Simulation summary

According to DFT (PBE), V$_{Fe}$ (q = 0) in LaFe$_{4}$P$_{12}$ (Im$\bar{3}$) (34-atom cell) (remark: doubtful: the average over energy may be far from the value at the Fermi level itself, and can even change the other way) has a density of states within about 0.4 eV of the Fermi level of 0.241 states/eV per atom. According to r²SCAN+rVV10, HfTiSe2Te2 (P2/m) has a density of states within about 0.4 eV of the Fermi level of 0.266 states/eV per atom. At the LAK level, ZrGa$_{3}$ (I4/mmm) shows a density of states within about 0.4 eV of the Fermi level of 0.278 states/eV per atom. According to DFT-LDA, RhIr$_{3}$O$_{8}$ (Cmmm) has a density of states within about 0.4 eV of the Fermi level of 0.460 states/eV per atom. According to r2SCAN meta-GGA, In$_{Sn}$ in ζ′-Au$_{5}$Sn (1 in 4) (remark: doubtful) has a density of states within about 0.4 eV of the Fermi level of 0.283 states/eV per atom. According to DFT (PBE), Na$_{2}$HgSI (P4/mmm) (remark: doubtful) has a density of states within about 0.4 eV of the Fermi level of 0.067 states/eV per atom. According to DFT-LDA, CdTiH$_{3}$F$_{3}$ (Pmmm) has a density of states within about 0.4 eV of the Fermi level of 0.175 states/eV per atom and a largest spin moment on one atom of 0.007 μB. According to rSCAN, WMoSi$_{4}$ (Cmmm) has a density of states within about 0.4 eV of the Fermi level of 0.098 states/eV per atom. At the DFT-LDA level, Si$_{3}$CGe$_{2}$ (I$\bar{4}$m2) shows a density of states within about 0.4 eV of the Fermi level of 0.128 states/eV per atom. At the DFT (PBE) level, Au (gold) (Im$\bar{3}$m) shows a density of states within about 0.4 eV of the Fermi level of 0.287 states/eV per atom, an elastic constant C11 of 131.8 GPa, an elastic constant C12 of 140.9 GPa and an elastic constant C44 of 54.49 GPa. According to DFT (PBE), In$_{Ag}$ in KMo$_{2}$AgC$_{2}$ (P$\bar{6}$m2) (1 in 4) (remark: doubtful) has a density of states within about 0.4 eV of the Fermi level of 0.634 states/eV per atom. At the DFT (PBEsol) level, SnCa$_{2}$PCl$_{3}$ (P4/mmm, tetragonal) shows a density of states within about 0.4 eV of the Fermi level of 0.129 states/eV per atom. At the optB88-vdW level, In$_{Pt}$ in TaPtSe$_{4}$ (P$\bar{3}$m1) (1 in 4) shows a density of states within about 0.4 eV of the Fermi level of 0.466 states/eV per atom. According to DFT (PBEsol), V$_{Ge}$ (q = 0) in Sr$_{2}$Ni$_{2}$SiGe (Pmm2) (24-atom cell) has a density of states within about 0.4 eV of the Fermi level of 0.733 states/eV per atom. According to DFT-LDA, V$_{Ni}$ (q = 0) in CoNi$_{3}$Si$_{8}$ (Pm$\bar{3}$m) (24-atom cell) has a density of states within about 0.4 eV of the Fermi level of 0.243 states/eV per atom. According to DFT-LDA, Sr on the Rb site (SrRb) in CsRbSb₂O₆ (No. 225) (1 in 4) has a density of states within about 0.4 eV of the Fermi level of 0.087 states/eV per atom. At the rev-vdW-DF2 level, Li$_{2}$AgIn (F$\bar{4}$3m) shows a density of states within about 0.4 eV of the Fermi level of 0.334 states/eV per atom. At the r2SCAN meta-GGA level, rutile-type rhodium dioxide shows a density of states within about 0.4 eV of the Fermi level of 0.582 states/eV per atom. According to r²SCAN+SOC, As$_{Si}$ (next to 2 Si and 8 Ta) in Ta$_{3}$WSi$_{2}$ (C2) (25% As) (remark: doubtful: the average over energy may be far from the value at the Fermi level itself, and can even change the other way) has a density of states within about 0.4 eV of the Fermi level of 0.560 states/eV per atom. At the DFT (PBEsol) level, S substituting for Se (5-fold site) in wilkmanite (Ni3Se4) (C2/m) (6.25% S) shows a density of states within about 0.4 eV of the Fermi level of 0.604 states/eV per atom. According to WC, AlB2-type molybdenum diboride has a density of states within about 0.4 eV of the Fermi level of 0.501 states/eV per atom. According to r²SCAN+SOC, Pt$_{Rh}$ (next to 6 Al and 3 Th) in ThRhAl (P31m) (1 in 9) has a density of states within about 0.4 eV of the Fermi level of 0.574 states/eV per atom. At the AM05 level, Ge$_{Si}$ (next to 2 Ni, 4 Pt and 5 Si) in PtNiSi$_{2}$ (Pm) (8.33% Ge) shows a density of states within about 0.4 eV of the Fermi level of 0.288 states/eV per atom. According to BLYP, H$_{i}$ (q = 0) in Ta$_{2}$NbN$_{3}$ (Pmc2$_{1}$) (24-atom cell) has a density of states within about 0.4 eV of the Fermi level of 0.177 states/eV per atom. At the r2SCAN meta-GGA level, B substituting for C (site 2 of 3) in Si5C3Ge2 (Cm) (16.7% B) (remark: doubtful) shows a density of states within about 0.4 eV of the Fermi level of 0.081 states/eV per atom. At the LDA+SOC level, Nb$_{2}$W$_{2}$S$_{7}$Se (Pm) (remark: doubtful) shows a density of states within about 0.4 eV of the Fermi level of 0.443 states/eV per atom. At the DFT-LDA level, orthorhombic TaZrTi₂Ge₄Si₄ (C222, No. 21) shows a density of states within about 0.4 eV of the Fermi level of 0.300 states/eV per atom. According to DFT (PBE), V$_{Au}$ (q = 0) (next to 12 Au) in CuAu$_{7}$ (Fm$\bar{3}$m) (32-atom cell) has a density of states within about 0.4 eV of the Fermi level of 0.289 states/eV per atom. At the optB88-vdW level, LaYB$_{6}$C$_{6}$ (R3m) shows a density of states within about 0.4 eV of the Fermi level of 0.183 states/eV per atom. At the revPBE level, PtNi$_{3}$Al$_{4}$ (P4/mmm) shows a density of states within about 0.4 eV of the Fermi level of 0.416 states/eV per atom. At the DFT (PBEsol) level, Al substituting for Zn (next to 5 Pt and 1 Zn) in Pt3Zn3Ge2 (Pm) (1 in 12) shows a density of states within about 0.4 eV of the Fermi level of 0.326 states/eV per atom. At the r2SCAN meta-GGA level, Pt$_{Ni}$ (14-fold site) in Mg$_{3}$Ni$_{20}$B$_{6}$ (Fm$\bar{3}$m) (1 in 20) (remark: doubtful) shows a density of states within about 0.4 eV of the Fermi level of 0.677 states/eV per atom.